First-principles data

r²SCAN predicts that RbSiH3 (P21/m) has a mean on site force constant (Rb) of 25 N/m, a mean on site force constant (Si) of 259 N/m and a mean on site force constant (H) of 92 N/m.